Calculated properties

With rev-vdW-DF2, we obtain for a pair of substitutional N atoms on adjacent top and bottom Se sites in freestanding monolayer 2H-MoSe2 (remark: not checked against measurements) an E_bind (> 0 is attractive) for neutral pair from neutral constituents of 0.11 eV. Calculations on paired Nb_Mo and O_Te substitutionals at adjacent sites in free-standing monolayer 2H-MoTe2 with HSE06 (remark: not checked against measurements) yield an E_bind (> 0 is attractive) for neutral pair from neutral constituents of 0.47 eV. With PBEsol, we obtain for complex of one W atom on an Si site and one Si vacancy in tungsten disilicide (I4/mmm, #139) (remark: not checked against measurements; may not be converged with the cell's size) an E_bind (> 0 is attractive) for Si vacancy and W on Si's site of 1.74 eV. With HSE06, we obtain for neighbouring Bi_B + V_N pair in unsupported monolayer h-BN (remark: depends on the cell's size; not checked against measurements) an E_bind (> 0 is attractive) for neutral pair from neutral constituents of 3.78 eV.